First-principles data

r2SCAN predicts that S substituting for Cl (site 2 of 3) in AgCl (space group R3m) (1 in 12) has a net spin magnetisation per cell of 0.937 Bohr magnetons and a largest atomic spin magnetic moment of 0.265 Bohr magnetons.

PBEsol predicts that GaZn₂LaGe (space group Cmme) has a density of states N(E) averaged over approximately EF ± 0.4 eV of 0.247 states/eV per atom.